- YNiZn3 in P21/m, (010) surface, 8.0 Å film: DFT-LDA density of states within about 0.2 eV of the Fermi energy 0.587 states/eV per atom